Computed values

cubic CsO4Cl (110) surface, 11.4 Å slab
functional: PBE+D3
remark: doubtful: the cells may differ in a second way, such as a distortion that only some of them made, so their differences needn't come from the stated change
calculated minimum direct band gap: 5.029 eV

Pb2SnSe2Te in Imm2
functional: DFT-PBEsol
remark: doubtful: the gap is so narrow that the bands may be crossed or inverted
calculated minimum direct band gap: 0.104 eV